| compound | system | functional | remark | magnitude of ΔV across it [V] | thickness t between the top and bottom planes of atoms [Å] |
|---|---|---|---|---|---|
| Janus monolayer Si<sub>2</sub>SSe of SnS type with Si–S in the top sublayer and Si–Se in the bottom sublayer | most stable candidate from a 3x1 search, polar-phase cell, SG P1 | r²SCAN+rVV10 | not checked against measurements; only roughly relaxed, and may have returned to the polar or another known form | 0.26 | 3.90 |